ordered Hf0.5Zr0.5O2 [Pc], complex of a substitutional aluminum impurity at the hafnium site and a vacant oxygen site, ordered phase of the alloy, minimum-energy defect configuration at each q / HSE06 (remark: not checked against measurements) / relaxation volume (charge -1, Fermi level at the valence band top) -6.0 Å³ / relaxation volume (charge -1, Fermi level at the conduction band bottom) -7.7 Å³ / slope of the formation energy with tensile biaxial strain in the (001) plane (charge -1, Fermi level at the valence band top) 75 meV/% / slope of the formation energy with tensile strain under uniaxial stress along [100] (charge -1, Fermi level at the valence band top) 23 meV/%
Zr4Al3 [P6/mmm], aluminum interstitial, Al–Zr split dumbbell centred on a Zr lattice site, aligned close to ⟨120⟩ / r2SCAN / relaxation volume (112-site supercell) 22.6 Å³
3C-SiC [F-43m], P on Si's site, in its lowest form at each charge / HSE06 (remark: not checked against measurements) / relaxation volume (charge +1, Fermi level at the valence band top) -2.7 Å³ / relaxation volume (charge +1, Fermi level at the conduction band bottom) -3.1 Å³ / slope of the formation energy with tensile biaxial strain in the (001) plane (charge +1, Fermi level at the valence band top) 51 meV/% / slope of the formation energy with tensile strain under uniaxial stress along [110] (charge +1, Fermi level at the valence band top) 27 meV/%
β-Si3N4 [P6_3/m], silver at an interstitial site, at the global minimum of its migration energy profile / HSE06 (remark: not checked against measurements) / relaxation volume (charge +1, Fermi level at the valence band top) 4.1 Å³ / relaxation volume (charge +1, Fermi level at the conduction band bottom) 6.3 Å³
cubic Y2O3 [Ia-3], complex of a substitutional nitrogen impurity at the oxygen site and a vacant oxygen site, most stable geometry for each charge state / r2SCAN (remark: not checked against measurements) / relaxation volume (charge +1, Fermi level at the valence band top) 4.2 Å³ / relaxation volume (charge +1, Fermi level at the conduction band bottom) 8.6 Å³ / slope of the formation energy with tensile biaxial strain in the (001) plane (charge +1, Fermi level at the valence band top, minimum over orientations) -59 meV/% / slope of the formation energy with tensile biaxial strain in the (001) plane (charge +1, Fermi level at the valence band top, maximum over orientations) -1 meV/% / slope of the formation energy with tensile strain under uniaxial stress along [110] (charge +1, Fermi level at the valence band top, minimum over orientations) -46 meV/% / slope of the formation energy with tensile strain under uniaxial stress along [110] (charge +1, Fermi level at the valence band top, maximum over orientations) 32 meV/%
c-BN, complex of a substitutional oxygen impurity at the nitrogen site and a substitutional oxygen impurity at the nitrogen site, most stable geometry for each charge state / HSE06 (remark: not checked against measurements) / relaxation volume (charge 0) 4.0 Å³ / slope of the formation energy with tensile biaxial strain in the (001) plane (charge 0, minimum over orientations) -248 meV/% / slope of the formation energy with tensile biaxial strain in the (001) plane (charge 0, maximum over orientations) 23 meV/% / slope of the formation energy with tensile strain under uniaxial stress along [110] (charge 0, minimum over orientations) -303 meV/% / slope of the formation energy with tensile strain under uniaxial stress along [110] (charge 0, maximum over orientations) 53 meV/%
W, complex of substitutional germanium and a vacancy, at the global minimum of its migration energy profile / r2SCAN (remark: the same calculation in PBEsol missed its lab check) / relaxation volume -6.8 Å³
α-quartz SiO2, complex of a substitutional arsenic impurity at the silicon site and a substitutional fluorine impurity at the oxygen site, most stable geometry for each charge state / HSE06 (remark: the pair may not be bound; not checked against measurements) / relaxation volume (charge +2, Fermi level at the valence band top) -21.2 Å³ / relaxation volume (charge +2, Fermi level at the conduction band bottom) 12.5 Å³ / slope of the formation energy with tensile biaxial strain in the (001) plane (charge +2, Fermi level at the valence band top) 85 meV/% / slope of the formation energy with tensile strain under uniaxial stress along [100] (charge +2, Fermi level at the valence band top, minimum over orientations) -7 meV/% / slope of the formation energy with tensile strain under uniaxial stress along [100] (charge +2, Fermi level at the valence band top, maximum over orientations) 89 meV/%